{"compound": "Si(100)-(2×1):H with one H on each dimer atom", "system": "etch step (*Si)2SiF2 + H2O(g) → (*Si)SiF2(OH) + *SiH (H2O breaking the Si-Si back bond; once the site has reacted with 1 HF), in-plane supercell area: 1.18 nm2", "method": "transition-state theory on rev-vdW-DF2//r2SCAN+rVV10", "remark": "r2SCAN+rVV10 missed its lab check on barriers", "log10 r (r in s⁻¹ per free site) from the gas phase at 1 Torr, 25 °C": -15.3, "log10 r (r in s⁻¹ per free site) from the gas phase at 1 Torr, 250 °C": -8.0, "log10 r (r in s⁻¹ per free site) from the gas phase at 1 Torr, 600 °C": -4.0, "common logarithm of the elementary-step rate constant in s⁻¹ at 25 °C, referenced to the adsorbed state": -8.4}
{"compound": "α-cristobalite SiO2(101) with 4.9 single silanols per nm²", "system": "etch step (*NH)2(*O)SiF + H2O(g) → (*NH)2SiF(OH) + *OH (H2O breaking the Si-O back bond; NH in place of two of the site's O neighbours), 1.63 nm² cell", "method": "transition-state theory on r2SCAN+rVV10", "remark": "this method missed its lab check on barriers", "log₁₀ of the barrier-crossing rate (s⁻¹ per free site) from the gas phase at 250 °C and 1 Torr": -9.8, "log₁₀ of the barrier-crossing rate (s⁻¹ per free site) from the gas phase at 600 °C and 1 Torr": -5.1, "decadic logarithm of the barrier-crossing rate constant in s⁻¹ from the adsorbed state at 25 °C": -19.0, "decadic logarithm of the barrier-crossing rate constant in s⁻¹ from the adsorbed state at 250 °C": -5.7, "decadic logarithm of the barrier-crossing rate constant in s⁻¹ from the adsorbed state at 600 °C": 1.3}